First-principles data

Compound & Space group & System & Functional & non-dissociative NH$_{3}$ adsorption energy with the r2SCAN functional [eV] \\
\hline
UHf3C4 & Pm-3m & (100) surface & DFT (r2SCAN) & -0.71 \\
BaSr$_{3}$Ge$_{2}$ & P2$_{1}$/m & (100)-oriented surface & DFT (r2SCAN) & -0.67 \\
Ba$_{5}$As$_{3}$ & P6$_{3}$/mcm & (0001)-oriented surface & DFT (r2SCAN) & -0.59 \\
BaAg$_{5}$Al$_{7}$ & Imm2 & (101)-oriented surface & DFT (r2SCAN) & -0.83 \\
Na$_{2}$Ca$_{9}$Sn$_{3}$O$_{4}$ & Cmmm & (010)-oriented surface & DFT (r2SCAN) & -0.77 \\
Y4AlTe3 & P2/c & (10-1) surface & DFT (r2SCAN) & -1.09 \\
Sc$_{2}$HfS$_{4}$ & Cmmm & (201)-oriented surface & DFT (r2SCAN) & -1.00 \\
BaCuSi & P2$_{1}$3 & (201)-oriented surface & DFT (r2SCAN) & -0.74 \\
SrCa$_{3}$Zr$_{16}$C$_{12}$N$_{8}$ & R$\bar{3}$m & (0001)-oriented surface & DFT (r2SCAN) & -0.93 \\
Lu5GaTe4 & C2/m & (31-2) surface & DFT (r2SCAN) & -1.16 \\
LaMn$_{2}$AsN & Cmcm & (112)-oriented surface & DFT (r2SCAN) & -0.82 \\
NiAs-type TiAs & P63/mmc & (10-10) surface & DFT (r2SCAN) & -1.18 \\
Sc$_{5}$As$_{4}$Te & Immm & (010)-oriented surface & DFT (r2SCAN) & -1.13 \\
Th$_{3}$Ni$_{3}$Sb$_{4}$ & I$\bar{4}$3d & (110)-oriented surface & DFT (r2SCAN) & -1.19 \\
Ba$_{6}$SnO$_{2}$ & C2/m & (001)-oriented surface & DFT (r2SCAN) & -0.56 \\
Ba4Zn2O & I4/mmm & (001) surface & DFT (r2SCAN) & -0.56 \\
HfTi2C3 & P-3m1 & (10-12) surface & DFT (r2SCAN) & -0.95 \\
Tb$_{2}$PbO & P4/nmm & (001)-oriented surface & DFT (r2SCAN) & -0.96 \\
CaYHf$_{8}$C$_{3}$N$_{7}$ & P2/m & (113)-oriented surface & DFT (r2SCAN) & -0.91 \\
LiCa$_{2}$Ge$_{3}$ & Fmmm & (111)-oriented surface & DFT (r2SCAN) & -0.90 \\
LiSrAs & Pnma & (210)-oriented surface & DFT (r2SCAN) & -0.83 \\
LuNi$_{4}$Sn & F$\bar{4}$3m & (100)-oriented surface & DFT (r2SCAN) & -1.13 \\
Fe$_{4}$AlSi$_{3}$ & R3 & (10$\bar{1}$1)-oriented surface & DFT (r2SCAN) & -0.90 \\
NiAs-type TiSb & - & (10$\bar{1}$0)-oriented surface & DFT (r2SCAN) & -1.23 \\
YNi4Si & Cmmm & (001) surface & DFT (r2SCAN) & -0.94 \\
Ti$_{5}$CN$_{4}$ & R$\bar{3}$m & (10$\bar{1}$10)-oriented surface & DFT (r2SCAN) & -0.70 \\
Li$_{3}$Mg$_{22}$TiGe$_{13}$ & R3 & (0001)-oriented surface & DFT (r2SCAN) & -1.56 \\
ZrNb$_{2}$C$_{3}$ & Immm & (010)-oriented surface & DFT (r2SCAN) & -0.85 \\
SrLa$_{22}$ThOTe$_{47}$ & P1 & (001)-oriented surface & DFT (r2SCAN) & -1.22 \\